Calculations on NiBiNO [P4/nmm, no. 129] (12 GPa) with SevenNet-l3i5 (machine-learned potential) yield a volume of 12.7 A^3/atom.